Formula, Symmetry, Case, Method, Remark, Result
rhombohedral perovskite BiAlO3, -, "Ni_{Bi} center, 1-in-8 replacement", GGA-PBEsol, -, net spin moment of the cell 2.936 μB; largest spin moment on one atom 1.660 μB
CsGaSe2, C2/c, "V_{Cs}^0 center, calculated in a cell of 32 atoms", r2SCAN+D3(BJ), doubtful, net spin moment of the cell 0.467 μB; largest spin moment on one atom 0.032 μB
rhombohedral BaTiO3, -, "Na_{Ti} center, 1-in-7 replacement", r²SCAN, -, net spin moment of the cell 2.999 μB; largest spin moment on one atom 0.210 μB
SrBi2O6, P-31m, "Co substituting for Bi, 1 in 6", PBEsol+SOC, -, "net spin moment of the cell 1.998 μB; largest spin moment on one atom 1.169 μB; largest orbital moment on one atom, in size 0.028 μB"
Hg3SSeTe, Imm2, "As_{S} center, 1-in-5 replacement", r²SCAN, doubtful, net spin moment of the cell 0.500 μB; largest spin moment on one atom 0.099 μB
chalcopyrite AgInSe2, I-42d, "Ta substituting for Ag, 1 in 8", GGA-PBEsol, "doubtful: the moment doesn't fit the electron count, so bands are partly filled on this k-mesh", net spin moment of the cell 0.777 μB; largest spin moment on one atom 0.358 μB
Ba2RuFeO6, Fm-3m, "F_{O} center, 1-in-24 replacement", GGA-PBEsol, "not the ground state; doubtful: the cells may be in different spin or electronic states, so their differences needn't come from the stated change", net spin moment of the cell 23.74 μB
Ga2Al2NP3, R3m, "Al_{P}^0 center (next to 3 Al and 1 Ga), calculated in a cell of 32 atoms", r2SCAN+D3(BJ), "doubtful: the moment doesn't fit the electron count, so bands are partly filled on this k-mesh", net spin moment of the cell 0.654 μB; largest spin moment on one atom 0.100 μB
Rb3TaS2Se2, Fmm2, "V_{Rb}^0 center (next to 4 S and 2 Se), calculated in a cell of 32 atoms", HSE, -, net spin moment of the cell 1 μB; largest spin moment on one atom 0.149 μB
YGaI4, C2/m, "neutral Y-on-Ga antisite, 36-atom cell", RS-DDH, doubtful, net spin moment of the cell 2 μB; largest spin moment on one atom 0.192 μB
NiSe2V2O10, P-1, "v_{Se}^0 center, calculated in a cell of 30 atoms", GGA-PBEsol, -, net spin moment of the cell 2.001 μB; largest spin moment on one atom 0.818 μB
InGa6P7, R3, "V_{Ga}^0 center (site 2 of 2), calculated in a cell of 28 atoms", SOGGA, "doubtful: the moment doesn't fit the electron count, so bands are partly filled on this k-mesh", net spin moment of the cell 1.221 μB; largest spin moment on one atom 0.187 μB
GaAs, -, "Na_{Ga} center, 1-in-16 replacement", HSE, doubtful, net spin moment of the cell 0.250 μB; largest spin moment on one atom 0.020 μB
LiNbO3-type ZnTiO3, R3c, "Ca substituting for Ti, 1 in 8", GGA-PBEsol, -, net spin moment of the cell 2 μB; largest spin moment on one atom 0.135 μB
chalcopyrite ZnGeAs2, I-42d, "Ni_{Zn} center, doped with 6.25% nickel", GGA-PBEsol, "doubtful: the moment doesn't fit the electron count, so bands are partly filled on this k-mesh", net spin moment of the cell 0.713 μB; largest spin moment on one atom 0.272 μB
KHO, P21/c, "Cu_{i}^0 center, calculated in a cell of 24 atoms", WC, -, net spin moment of the cell 0.958 μB; largest spin moment on one atom 0.353 μB
double perovskite MgLa2GeO6, -, "In_{Ge} center, 1-in-4 replacement", r2SCAN+D3(BJ)-ATM, -, net spin moment of the cell 1 μB; largest spin moment on one atom 0.072 μB
BaCa2MgSi2O8, P-3, "Ga_{Si} center, 1-in-6 replacement", r²SCAN, -, net spin moment of the cell 1 μB; largest spin moment on one atom 0.367 μB
Ni2SiO4 spinel, -, "Re_{Si} center, 1-in-8 replacement", SCAN+rVV10, doubtful, net spin moment of the cell 29 μB; largest spin moment on one atom 1.674 μB
hexagonal WO3, P6/mmm, "Hf_{W} center, doped with 16.7% hafnium", GGA-PBEsol, "doubtful: the cells may be in different spin or electronic states, so their differences needn't come from the stated change", net spin moment of the cell 1.996 μB; largest spin moment on one atom 0.147 μB
chalcopyrite CuInS2, I-42d, "Gd_{In} center, 1-in-8 replacement", r²SCAN, -, net spin moment of the cell 7 μB; largest spin moment on one atom 6.791 μB
HfSn2S6, -, "Bi_{Sn} center in a sheet, 1-in-8 replacement", r2SCAN+rVV10, doubtful, net spin moment of the cell 0.498 μB; largest spin moment on one atom 0.045 μB
BaGeOsO6, P312, "Cu_{i}^0 center, calculated in a cell of 27 atoms", r2SCAN+D3(BJ), -, net spin moment of the cell 3 μB
Ba3SeO6, R-3, "Cs_{Ba} center (6-fold site), 1-in-9 replacement", LAK, -, net spin moment of the cell 1 μB; largest spin moment on one atom 0.091 μB
CuSO3, C2/m, "Se_{O} center (2-fold site), 1-in-18 replacement", rVV10, -, net spin moment of the cell 0.000 μB; largest spin moment on one atom 0.501 μB
Cs2SeF2Cl4, I4/mmm, "Cl_{i}^0 center, calculated in a cell of 36 atoms", GGA-PBEsol, -, net spin moment of the cell 1 μB; largest spin moment on one atom 0.471 μB
CrGa3, P42/mnm, "V_{Ga}^0 center (2-fold site), calculated in a cell of 32 atoms", WC, "doubtful: the moment doesn't fit the electron count, so bands are partly filled on this k-mesh", net spin moment of the cell 1.147 μB; largest spin moment on one atom 0.490 μB
V3Ni4Si4, Immm, "v_{V}^0 center (6-fold site), calculated in a cell of 33 atoms", r²SCAN, doubtful, net spin moment of the cell 8.873 μB
CoO8Cl2, -, "Se substituting for Cl in a sheet, 1 in 6", r2SCAN+rVV10, -, net spin moment of the cell 10 μB; largest spin moment on one atom 2.756 μB
kieserite-type H2CoSO5, -, "N_{O} center (next to 1 H and 1 S), doped with 10% nitrogen", LDA+U, -, net spin moment of the cell 7 μB; largest spin moment on one atom 2.970 μB
HfGeO4, I41/amd, "H_{i}^0 center, calculated in a cell of 36 atoms", GGA-PBEsol, -, net spin moment of the cell 1 μB; largest spin moment on one atom 0.153 μB
Hf2TiS4Se2, P-3m1, "Cl_{S} center (next to 3 Ti), doped with 25% chlorine", vdW-DF2, doubtful, net spin moment of the cell 0.000 μB; largest spin moment on one atom 0.000 μB